Simulation summary

GaRbO₂ [No. 122] by PBEsol -> calculated direct gap E_g,dir 3.132 eV
AlGa₂Cu₂ [No. 164] by RPA@r2SCAN -> E_f -0.08 eV per atom
Ta2Os [P-3m1] by r2SCAN-L -> atomic volume 16.6 A^3/atom
paramontroseite VO₂ by r2SCAN+rVV10 -> average DOS within approximately ±0.4 eV of the Fermi level 0.399 states/eV per atom, spin polarization near the Fermi level 99.90 %, largest atomic spin magnetic moment 0.909 Bohr magnetons
YLiTe₂ [No. 141] by HSEsol+SOC -> Debye temperature (elastic) 245.3 K
Fe₂C [No. 140] by WC -> average DOS within approximately ±0.2 eV of the Fermi level 0.867 states/eV per atom, spin polarization near the Fermi level -37.70 %, largest atomic spin magnetic moment 1.794 Bohr magnetons
Ga3AlP2Bi2 [P3m1] by WC -> average DOS within approximately ±0.2 eV of the Fermi level 0.139 states/eV per atom
KRbSb₂S₄ [No. 5] by PBEsol (remark: without LO-TO splitting) -> top zone-centre optical mode 327 cm^-1
TiAg₂Na₂S₄ [No. 21] by WC -> atomic volume 22.8 A^3/atom
MgCd₅S₄Te₂ [No. 25] by PET-OMAD-S (machine-learned potential) -> bulk elastic modulus 51 GPa
Li2GeSiS4 [Fmm2] by LDA (remark: doubtful: it includes the strain energy of another functional's geometry) -> E_f -0.92 eV per atom
Sc₄Sb₃Se [No. 221] by PBEsol -> E_f -1.16 eV per atom
Ti₂Mg₃ [No. 166], using the Mg₃Hf₂ cell parameters by SevenNet-l3i5 (machine-learned potential) (remark: without LO-TO splitting) -> top zone-centre optical mode 234 cm^-1
WO3 [P4/nmm] by r2SCAN+rVV10 -> calculated E_gap 0.94 eV [experimental value: WO3 (phase not stated): band gap = 2.6 eV (direct)]
AgYO₂ [No. 12] by r²SCAN -> volumetric mass density 5.759 g cm⁻³, average nearest-neighbor distance ⟨d_NN⟩ 2.113 Å, lattice parameter a 6.068 Å, cell parameter along the b axis 3.503 Å, c lattice constant 6.528 Å, conventional-cell β 108.1 deg
NbSi [Pnma] by PBEsol+DMFT -> maximum long-time d-shell magnetic moment in the paramagnetic phase 0.095 Bohr magnetons, maximum instantaneous local moment of a d shell 1.724 Bohr magnetons, quasiparticle mass enhancement 1.096